Calculated properties

| Crystal | Space group | Case | Theory | Lowest optical phonon at the zone centre (negative if imaginary) [cm⁻¹] |
|---|---|---|---|---|
| rhombohedral ZnCuIrSr | R3m | - | DFT (PBEsol) | 63.92 |
| tetragonal ordered Ba0.5Sr0.5Mg | P4/mmm | - | DFT (PBEsol) | 36.24 |
| trigonal TiTa2Si3C6 | P3m1 | applied [0001]–[11-20] shear of +2.4% | DFT (PBEsol) | 44.10 |
| orthorhombic AgMgCsS2 | Cmme | - | PET-OMAD-S+D3(BJ) (machine-learned potential) | 28.49 |